Formula  Symmetry  System  Method  Remark  Result
Si$_{2}$CSn  Pmm2  at a pressure of 10 GPa  PBEsol  -  density of states within about 0.2 eV of the Fermi level 0.232 states/eV per atom; mean Fermi velocity 8.660 10⁵ m/s
hexagonal MoWP2Br2  P-6m2  -  LDA  -  density of states within about 0.2 eV of the Fermi level 0.963 states/eV per atom
Si$_{3}$GeSn$_{2}$  Imm2  +2% equibiaxial strain in (001)  PBE  doubtful  density of states within about 0.2 eV of the Fermi level 0.083 states/eV per atom
hcp Cu  -  -  LDA  -  density of states within about 0.2 eV of the Fermi level 0.315 states/eV per atom; mean Fermi velocity 9.731 10⁵ m/s; energy relative to the I4/mmm structure -32.16 meV/atom
Mn3Co3Al2N2  Pmmm  on the lattice of Mn3Co3Ga2N2  PBEsol  -  density of states within about 0.2 eV of the Fermi level 0.795 states/eV per atom; spin polarisation near the Fermi level -4.78 %; largest spin moment on one atom 0.814 μB
SiIn  I$\bar{4}$m2  at a pressure of 0.5 GPa  PBE  -  density of states within about 0.2 eV of the Fermi level 0.470 states/eV per atom; mean Fermi velocity 10.36 10⁵ m/s
Ga$_{2}$CO  R$\bar{3}$m  -  PBE  -  density of states within about 0.2 eV of the Fermi level 0.140 states/eV per atom
SnSeTe  -  2D sheet, cell parameters taken from MoSeTe  r2SCAN  -  density of states within about 0.2 eV of the Fermi level 0.413 states/eV per atom